First-principles data

- heterostructure of SiO2 on 4H-SiC with (11-20) substrate orientation, interstitial C (charge +2; 7.3 Å into the 4H-SiC from the interface; nearest its centre are C at 0.0 Å, C at 1.3 Å and Si at 1.9 Å) in a stack: PBEsol on HSE06 geometries (remark: atoms' shifts narrowly missed their lab check; one small model of the interface) initial-state C 1s BE with the defect minus that without it, for one atom 1.3 Å from the defect center 2.61 eV, defect-induced Si 2p BE shift without final-state effects (mean of 2 atoms 1.9 Å from the defect center) 1.19 eV, initial-state Si 2p BE with the defect minus that without it, for one atom 2.6 Å from the defect center 1.24 eV, initial-state Si 2p BE with the defect minus that without it, for one atom 2.7 Å from the defect center 1.18 eV, defect-induced C 1s BE shift without final-state effects (mean of 2 atoms 2.7 Å from the defect center) 0.88 eV, defect-induced C 1s BE shift without final-state effects (mean of 2 atoms 2.8 Å from the defect center) 0.94 eV